DFT results

* anatase TiO<sub>2</sub>(001) hydroxylated to 4.7 terminal OH groups/nm², N atom (in C8H26N4Zr; bonded to H, 2 C and Zr; donating an H bond to O; one of 2 alike) of reacted Zr(NMe2)4 (turned into C8H26N4Zr (with H2 from the slab, on O)), adsorption density 0.78 nm⁻²: r2SCAN on r2SCAN+rVV10 geometries (remark: the real surface's full reconstruction is left out; other products may be lower) Bader charge of N (ground state) -1.23 e, Bader charge of N (with the core hole, counting its charge) -1.23 e, adsorbate's gain of Bader electrons with the core hole (which overstates the charge transfer) 0.12, range of the initial-state N 1s shifts over the like atoms (highest less lowest) 0.28 eV
* amorphous indium zinc oxide with an atomic In:Zn ratio of 1:2, O atom (bonded to 1 In and 3 Zn at 1.91 to 2.08 Å), defect-free, melt-quenched sample 3: r²SCAN (remark: such values missed their lab check; a learned potential made the glass) quadrupole coupling C_Q of ¹⁷O 2.83 MHz, field-gradient asymmetry η 0.85
* initially clean Al(111) with 10.9 Br atoms added per nm², recoil ejection of AlBr2 from the surface, outward momentum normal to the surface imparted to the entire AlBr<sub>2</sub> moiety, attached via 2 Al–Br bonds with its Al lying 2.06 Å beneath the topmost atom, 0.83 nm² simulation cell, 0 K: r²SCAN mean length of its Al-Br bonds to the surface (before the kick) 2.37 Å, mean Al-Br bond length within the group (before the kick) 2.25 Å, total Bader charge of the group (before the kick) 0.77 e, Bader charge of the kicked Al (before the kick) 2.28 e, mean Bader charge of the Br bonded to it (before the kick) -0.80 e
* layered hexagonal phase of ZnO with a manganese cation fraction of 25%, constrained to stay flat, fully relaxed Zn<sub>36</sub>Mn<sub>12</sub>O<sub>48</sub> supercell, one special quasi-random structure: r2SCAN+rVV10 (remark: not checked against measurements; an electronic state is unsure; a structure has almost no gap, so the k-mesh may be too coarse; sensitive to the k-mesh or electronic state) energy relative to the wurtzite phase 79.8 meV per formula unit